Within DFT-r2SCAN, a neutral N interstitial in Sc5BiTe4 (space group Immm) (30-atom cell) is found to have a largest atomic shift in the host crystal of 0.621 Å. Within DFT-r2SCAN, a neutral Ag vacancy defect in AgMoNb₂Ru₄ (space group P4/mmm) (simulation box of 32 atoms) is found to have a largest atomic shift in the host crystal of 0.105 Å. A neutral Si interstitial in Ba5GaSi2 (space group I4/mcm) (32-atom cell) was studied in DFT-r2SCAN, where its largest atomic shift in the host crystal equals 1.218 Å. Within DFT-r2SCAN, the neutral Sn self-interstitial in C₅GeSi₄Sn₂ (space group P2) (simulation box of 48 atoms) is found to have a largest atomic shift in the host crystal of 1.310 Å. Within DFT-PBEsol, a neutral Li interstitial defect in CeC₃O₆H₃ (space group R3m) (simulation box of 26 atoms) is found to have a largest atomic shift in the host crystal of 2.612 Å. The neutral Ca self-interstitial in Ag₄CaP₂ (space group Cmmm) (simulation box of 35 atoms) was studied in DFT-PBEsol, where its largest atomic shift in the host crystal equals 1.108 Å. A neutral As interstitial in In2Ga5PAs6 (space group R3m) (42-atom cell) was studied in DFT-r2SCAN, where its largest atomic shift in the host crystal equals 1.330 Å. Within DFT-HSE06, a neutral Li interstitial in Li2PbF6 (space group R3) (36-atom cell) is found to have a largest atomic shift in the host crystal of 0.469 Å. Within DFT-r2SCAN, the neutral Sr self-interstitial in Al₃InSr₂Zn₄ (space group P4̄m2) (simulation box of 30 atoms) is found to have a largest atomic shift in the host crystal of 2.075 Å. Within DFT-r2SCAN, a neutral O vacancy defect (3-fold site) in LaNbO₈Zr₂ (space group C2) (simulation box of 24 atoms) is found to have a largest atomic shift in the host crystal of 0.980 Å. Within DFT-r2SCAN, a neutral Te interstitial in Ca6LaTe8 (space group I4/mmm) (30-atom cell) is found to have a largest atomic shift in the host crystal of 0.137 Å. The neutral S self-interstitial in BaO₈S₂Zn (space group P3̄) (simulation box of 36 atoms) was studied in DFT-HSE06, where its largest atomic shift in the host crystal equals 0.873 Å. Within DFT-r2SCAN, a neutral H interstitial defect in VSi₂ (vanadium disilicide) (space group I4/mmm) (simulation box of 27 atoms) is found to have a largest atomic shift in the host crystal of 0.154 Å. Within DFT-r2SCAN, a neutral P interstitial in tetragonal GeP (space group I4mm) (32-atom cell) is found to have a largest atomic shift in the host crystal of 1.127 Å. A neutral Li interstitial defect in Cd₃Hg₂S₄Te (space group Imm2) (simulation box of 30 atoms) was studied in DFT-r2SCAN, where its largest atomic shift in the host crystal equals 0.383 Å. Within DFT-r2SCAN, a neutral H interstitial defect in Al₃CuRu (space group I4mm) (simulation box of 25 atoms) is found to have a largest atomic shift in the host crystal of 0.282 Å.